First-principles data

compound; space group; theory; remark; mean atomic spin moment of vanadium including its induced spin density [Bohr magnetons]
V2PtN; P63/mmc; DFT (r2SCAN); With all its spins parallel, the crystal lies 1.5 meV per spin above this order in r2SCAN, which is far less than in the model. So its spins don't follow the model, and none of these values can be relied on; 0.47